Computed values

- HfO₂(001) (monoclinic, aminated, 3.8 bridging NH₂ + 3.8 bridging OH per nm²), surface Hf atom (bonded to 5 O and N, and to O of the adsorbate; 1.2 Å below the adsorbate-free surface's top heavy atom) beside intact adsorbed CO2, adsorbate coverage of 0.95 per nm²: r2SCAN ΔSCF on r2SCAN+rVV10 geometries (remark: its lab check passed, but had no case like this; the surface is metastable, as it has a lower form; at best metastable, as a reacted form is lower; less sure for a transition metal in a compound) Hf 4f7/2 core-level shift with respect to the substrate line 0.05 eV, initial-state contribution to the substrate-referenced hafnium 4f7/2 binding-energy shift -0.10 eV, relaxation contribution to the Hf 4f7/2 chemical shift with respect to the substrate peak 0.15 eV
- adsorbed O₃ on α-quartz SiO₂(0001) carrying 9.7 F per square nanometre, adsorbed without dissociation, 0.70/nm²: r2SCAN+rVV10 adsorption-induced deformation energy of the surface 0.01 eV, adsorbate contribution to the deformation energy 0.00 eV, interaction energy of the deformed adsorbate and surface -0.25 eV, ΔEc,nl on adsorption (nonlocal dispersion term) -0.11 eV, ΔZPE_ads 0.03 eV, ω_max of the adsorbate (harmonic) 1246 cm-1
- a-In₂O₃:O_i, at a site where it sits at charge 0 as a peroxide ion, one O bonded to In at 2.21 and 2.42 Å, the other O to In at 2.25, 2.32 and 2.56 Å, EF at the CBM, referenced to ½O₂: r²SCAN (remark: a learned potential made the glass; not checked against measurements, and a related check on crystals missed; one site in one model) charged-state formation energy (q = 0) 0.78 eV, charged-state formation energy (q = -2) -0.69 eV
- the gas-phase dissociative ionization e⁻ + Mo(NtBu)(NH2) → Mo(NH2) + NtBu⁺ (rearranged) + 2 e⁻: CCSD(T)//ωB97X-D3(BJ) (remark: not checked against measurements; a structure keeps a stray imaginary mode) thermochemical onset at 0 K 11.14 eV
- Cl-covered Si(100)-p(2×1) with all dimers doubly occupied (one Cl per dimer Si), reacted tBuNH2 (bonded to the surface, from which Cl came loose), adsorbate coverage of 0.85 per nm²: r2SCAN on r2SCAN+rVV10 geometries (remark: other products may be lower) E_vac(with adsorbate) − E_vac(without adsorbate) -1.01 eV
- zinc-blende GaP (F-43m), O on P's site next to Si on Ga's site, charge 0, Cs symmetry, local vibrational mode: the 5th highest of 6, in a phonon gap: r²SCAN (remark: its lab check passed, but had no case like this) change in harmonic vibrational frequency upon ¹⁸O labeling of the ¹⁶O atom of the defect -2.1 cm-1, change in harmonic wavenumber when the defect's silicon-28 atom is replaced by silicon-30 -1.3 cm-1
- rutile germanium dioxide (P4₂/mnm), P_O: r2SCAN with HSE06 band edges (remark: a further charge may be stable; this method missed its lab check) highest stable defect charge state 7 e
- reaction Ru(EtCp)(dmpd)* → Ru(dmpd)* + (EtCp)* on Ru(10-11), dmpd: 2,4-dimethylpentadienyl: harmonic transition-state theory on RPBE//rev-vdW-DF2 (remark: a lower path, on which other bonds change too, may exist; DFT didn't follow the whole path; the reactant is unbound in this method, so this means little) log10 of the forward rate coefficient in s⁻¹ at 200 °C 3.8, log10 of the forward rate coefficient in s⁻¹ at 300 °C 5.5, log10 of the forward rate coefficient in s⁻¹ at 400 °C 6.7